{"formula": "HfCuPd3Zn", "sg": "R3m", "case": "constrained to the HfMn3CuZn lattice", "xc": "PET-OMat-S (machine-learned potential)", "remark": "without LO-TO splitting", "highest zone-center phonon [cm⁻¹]": 508}